{"compound": "C₁₃H₉NO₆", "space_group": "No. 2", "method": "r2SCAN+rVV10 shifted to the HSE06 gap", "V-number": 5.5}
{"compound": "C₁₅H₁₀Cl₂N₂O₂", "space_group": "No. 2", "method": "r2SCAN+rVV10 shifted to the HSE06 gap", "V-number": 4.2}